Calculated properties

tungsten silicide (space group I4/mmm), Ga_i diffusion by r2SCAN meta-GGA -> Ga magnetic moment in the lowest-energy configuration 0 μ_B, defect relaxation volume in the ground state 21.1 Å³, closest Ga-Si contact in the lowest-energy structure 2.48 angstrom, closest Ga-W contact in the lowest-energy structure 2.60 angstrom